Computed values

C7H7KO6S(001) surface (No. 2), top layer 2 O, then K, from the bulk band edges
functional: HSE
electron affinity: 2.49 eV

C4H14Br4N2Pb(112) surface (No. 2), top layer 2 Br, then H7Br, from the bulk band edges
functional: HSE
electron affinity: 2.93 eV

beta-La2WO6(001) surface, top layer O, then O and 2 O, from the bulk band edges
functional: r²SCAN
electron affinity: 2.14 eV

MnSb2F12(001) surface (No. 2), top layer F, then F, F and Sb, from the bulk band edges
functional: r²SCAN+U+rVV10
electron affinity: 5.78 eV

Cu3Mo2O9 (Pnma), (101) surface, ending in 2 O (out of 3 O) over Cu, 2 O (out of 3 O), Mo (out of MoO), O (out of MoO), O (out of 3 O), Mo, O (out of 3 O) and O, from the bulk band edges
functional: r²SCAN
electron affinity: 5.97 eV

BaSr3O4 (Pm-3m), (210) surface, ending in SrO (out of BaSrO2) over Sr2O2, from the bulk band edges
functional: r²SCAN
electron affinity: 0.60 eV

monoclinic ErO(OH), (10-1) facet, top layer H, then O, from the bulk band edges
functional: HSE
remark: 4f levels left out
electron affinity: 0.78 eV

double perovskite Ba2YSbO6(100) surface, top layer O, then 2 Ba, from the bulk band edges
functional: r²SCAN
electron affinity: -0.41 eV

Sr2AgIrO6(001) surface (No. 2), top layer Sr2O2, then O and AgIrO2, from the bulk band edges
functional: HSE
electron affinity: 2.84 eV

chondrodite Mg5Si2O8F2(001) surface, top layer O, then MgO, from the bulk band edges
functional: r²SCAN
electron affinity: 2.12 eV

bandylite (Cu[B(OH)4]Cl), (001) facet, top layer Cl, then 4 H, from the bulk band edges
functional: r²SCAN
electron affinity: 5.41 eV

ZnIn2SnP4 (I-42m), (101) surface, ending in half a plane of Zn over P, from the bulk band edges
functional: r²SCAN
electron affinity: 4.24 eV

Mn2Sn3O8(110) surface (No. 12), top layer O, then O and Mn, from the bulk band edges
functional: r²SCAN+U
electron affinity: 4.97 eV

K2PtBr4(110) surface (No. 123), top layer half a plane of K, then Br, from the bulk band edges
functional: HSE
electron affinity: 2.54 eV

MgZn4Se5 (P3m1), (10-10) surface, ending in Zn5Se5 over Mg2Zn3Se5, from the bulk band edges
functional: r²SCAN
electron affinity: 4.17 eV

Ti2Ru3As2(10-11) surface (No. 160), top layer As, then Ru, Ti, Ru, As and Ru, from the bulk band edges
functional: HSE
electron affinity: 3.53 eV

Sr3Pt2O6 (C2/c), (010) surface, ending in Sr2O2 over Sr, from the bulk band edges
functional: r²SCAN
electron affinity: 1.05 eV

BaSnF6 (R-3), (11-20) surface, ending in F over F, F and BaSn, from the bulk band edges
functional: HSE
electron affinity: 3.29 eV

C10H15CaNO9P2(001) surface (No. 2), top layer H, then O, from the bulk band edges
functional: r²SCAN+rVV10
electron affinity: 3.21 eV

Ag5(PO4)Te(001) surface (No. 129), top layer Te, then 4 Ag, from the bulk band edges
functional: HSE
electron affinity: 4.17 eV

TlFe2S2(041) surface (No. 63), top layer half a plane of Tl, then S, from the bulk band edges
functional: HSE
electron affinity: 3.22 eV

Ag(AsF6)F (Pnma), (010) surface, ending in 2 F over AgAsF3, from the bulk band edges
functional: HSE
electron affinity: 7.38 eV

Bi14Mo5O36(100) surface (No. 5), top layer O, then Bi, O and MoO2, from the bulk band edges
functional: HSE
electron affinity: 3.47 eV

LaY7O12(011) surface (No. 15), top layer 3 O, then 6 O, from the bulk band edges
functional: HSE
electron affinity: 1.09 eV

Ca2Al2SiO7(001) surface (No. 4), top layer O, then CaSiO, from the bulk band edges
functional: r²SCAN
electron affinity: 2.87 eV

BaSb2Xe5F22(010) surface (No. 69), top layer F, then 4 F, from the bulk band edges
functional: r²SCAN
electron affinity: 6.29 eV

BaC4O4(112) surface (No. 140), top layer O, then CO2, from the bulk band edges
functional: r²SCAN
electron affinity: 2.76 eV

MnZr(BO3)2 (R-3), (01-12) surface, ending in half a plane of O over half a plane of B2O2, half a plane of O and MnZr, from the bulk band edges
functional: HSE
electron affinity: 2.83 eV

Zn2SnSiP4(001) surface (No. 82), top layer half a plane of P, then ZnSn, from the bulk band edges
functional: r²SCAN
electron affinity: 4.05 eV

SrTa2V2O11(001) surface (No. 8), top layer half a plane of SrO2, then V and 2 O, from the bulk band edges
functional: HSE
electron affinity: 2.69 eV

BaIn2As2(001) surface (No. 10), top layer In, then As, from the bulk band edges
functional: r²SCAN+rVV10
electron affinity: 2.96 eV

K2Zn(NH2)4 (P-1), (110) surface, ending in 2 H over H, from the bulk band edges
functional: HSE
electron affinity: 0.83 eV